Calculated properties

At the DD-PBE0 on HSE06 geometries level, a magnesium–sulfur defect pair (Mg(Hf)–S(O)) in m-hafnium oxide (charge +1, spin 1/2, on the O site with 3 Hf at a mean 2.08 Å, about C1 symmetry, nucleus: O with 3 Hf at 2.07 to 2.13 Å and 1 S at 2.36 Å, 2.36 Å from the atom with the most spin) (remark: this charge is never the stable one) shows a Fermi contact hyperfine coupling a_iso of ¹⁷O of -15.6 MHz, a ¹⁷O anisotropic hfi parameter (A∥ − a)/2 of -10.0 MHz, a ¹⁷O quadrupole coupling constant of -1.35 MHz and a net spin within the atom's Voronoi cell of 0.059 electrons.
At the PBEsol on HSE06 geometries level, sulfur substituting for oxygen (S(O)) in HfZrO₄ (HZO) (Pc) (polar orthorhombic phase, Hf and Zr in alternate (001) planes, charge -1, spin 1/2, on the O site with 1 Hf and 2 Zr at a mean 2.11 Å, about C1 symmetry, nucleus: O with 2 Zr at 2.01 to 2.28 Å and 1 Hf at 2.07 Å, 2.28 Å from the atom with the most spin) shows a Fermi contact hyperfine coupling a_iso of ¹⁷O of -3.67 MHz, a ¹⁷O anisotropic hfi parameter (A∥ − a)/2 of -1.61 MHz, a ¹⁷O quadrupole coupling constant of 1.91 MHz and a net spin within the atom's Voronoi cell of 0.043 electrons.
According to r2SCAN on HSE06 geometries, Al on Mg's site next to B on Mg's site in MgO (Fm-3m) (charge +1, spin 1/2, about Cs symmetry, nucleus: O with 1 B at 1.53 Å and 5 Mg at 2.09 to 2.38 Å, 1.53 Å from the atom with the most spin) (remark: in a test radical the isotropic part was over 25% off the all-electron value) has a Fermi contact hyperfine coupling a_iso of ¹⁷O of -68.8 MHz and a ¹⁷O anisotropic hfi parameter (A∥ − a)/2 of -5.97 MHz.
At the r2SCAN on HSE06 geometries level, Ga on Zr's site next to Ta on Zr's site in monoclinic ZrO2 (P21/c) (charge -1, spin 1/2, about C1 symmetry, nucleus: O with 3 Zr at 2.14 to 2.25 Å and 1 Ta at 2.22 Å, 2.22 Å from the atom with the most spin) (remark: in a test radical the isotropic part was over 25% off the all-electron value) shows a Fermi contact hyperfine coupling a_iso of ¹⁷O of 0.19 MHz and a ¹⁷O anisotropic hfi parameter (A∥ − a)/2 of -2.03 MHz.
At the DD-PBE0 on HSE06 geometries level, Hf on Si's site next to interstitial Li in α-quartz SiO2 (P3221) (charge 0, spin 1/2, about C2 symmetry, nucleus: O with 1 Si at 1.59 Å, 1 Li at 1.82 Å and 1 Hf at 2.04 Å, 2.04 Å from the atom with the most spin, mean of 2 alike) (remark: this charge is never the stable one) shows a Fermi contact hyperfine coupling a_iso of ¹⁷O of -20.0 MHz, a ¹⁷O anisotropic hfi parameter (A∥ − a)/2 of -4.29 MHz, a ¹⁷O quadrupole coupling constant of -3.02 MHz and a net spin within the atom's Voronoi cell of 0.064 electrons.
At the HSE06 level, an yttrium–hydrogen defect pair (Y(Ge)–Hᵢ) in alpha-quartz germanium dioxide (P3₁21) (charge +1, spin 1/2, about C1 symmetry, nucleus: O with 1 Ge at 1.70 Å and 1 Y at 2.06 Å, 3.0 Å from the atom with the most spin) (remark: a lower, rearranged state exists) shows a Fermi contact hyperfine coupling a_iso of ¹⁷O of -4.78 MHz, a ¹⁷O anisotropic hfi parameter (A∥ − a)/2 of -3.24 MHz, a ¹⁷O quadrupole coupling constant of -5.93 MHz, an EFG asymmetry parameter η of 0.19, a net spin within the atom's Voronoi cell of 0.017 electrons and a s-orbital spin population in the atom's PAW sphere of 0.001 electrons.
At the HSE06 level, a carbon–carbon defect pair (C(O)–C(O)) in α-alumina (charge 0, spin 1, about C1 symmetry, nucleus: O with 4 Al at 1.83 to 2.06 Å, 3.48 Å from the atom with the most spin) shows a Fermi contact hyperfine coupling a_iso of ¹⁷O of -9.19 MHz, a ¹⁷O anisotropic hfi parameter (A∥ − a)/2 of -1.86 MHz, a ¹⁷O quadrupole coupling constant of 2.02 MHz, an EFG asymmetry parameter η of 0.75, a net spin within the atom's Voronoi cell of 0.024 electrons and a s-orbital spin population in the atom's PAW sphere of 0.002 electrons.
According to PBEsol on HSE06 geometries, a fluorine–yttrium defect pair (F(O)–Y(Hf)) in hafnon (hafnium silicate) (charge +1, spin 1/2, about Cs symmetry, nucleus: O with 1 Si at 1.61 Å, 1 Y at 2.20 Å and 1 Hf at 2.23 Å, 2.98 Å from the atom with the most spin, mean of 2 alike) has a Fermi contact hyperfine coupling a_iso of ¹⁷O of -1.89 MHz, a ¹⁷O anisotropic hfi parameter (A∥ − a)/2 of -5.47 MHz and a net spin within the atom's Voronoi cell of 0.035 electrons.